Calculated properties

formula; space group; functional; smallest first-neighbour distance of scandium [Å]; distance from scandium to the furthest atom in its first coordination sphere [Å]
yttrium scandium indium nitride Y3Sc2InN6; P2/m; GGA-PBEsol; 2.295; 2.363
ordered Sc0.25In0.75N; Cm; GGA-PBEsol; 2.097; 2.103
GaAlSc2SiO8; Cm; GGA-PBEsol; 1.941; 2.070
yttrium scandium indium nitride YSc2InN4; Cm; GGA-PBEsol; 2.213; 2.371
scandium aluminum gallium nitride ScAlGa2N4; Pm; GGA-PBEsol; 2.022; 2.116